Calculated properties

formula; system; theory; remark; log10 of the uptake rate on Ru(0001) over that on InGaZnO4 (250 °C); log10 of the uptake rate on Ru(0001) over that on InGaZnO4 (350 °C)
bare Ru(0001) versus amorphous InGaZnO4 with 6.9 OH per nm²; initial uptake of bis(ethylcyclopentadienyl)ruthenium with no inhibitor, precursor at 10 Pa; transition-state theory on optB88-vdW//r2SCAN+rVV10 (no better than guessing on published processes); "r2SCAN+rVV10 missed its lab check on sticking probabilities; first steps on ideal surfaces, not a film's selectivity; one patch of a glass that a learned potential made; the slab has a lower form; this approach missed its lab check on selectivity; uptake on Ru(0001) may be too high"; 13.1; 10.9